PBEsol+DMFT gives PtNi3 (space group P63/mmc) a largest lasting moment of a d shell in the paramagnet of 0.340 μB and a largest instantaneous moment of a d shell of 1.056 μB.
EV93 predicts that the (110) surface of Pb2SeTe (space group P2/m) (3.8 Å film) has an electron affinity of 3.19 eV.